Calculated properties

r2SCAN with HSE06's shift predicts that amorphous HfLaSiOx (Hf:La:Si = 38:33:29) (remark: a learned potential made the glass) has a calculated Tauc gap energy ET of 5.86 eV and a n(633 nm) of 1.901. r2SCAN with HSE06's shift predicts that amorphous SiCaOx (Si:Ca = 66:34) (remark: a learned potential made the glass) has a calculated Tauc gap energy ET of 6.46 eV and a n(633 nm) of 1.584.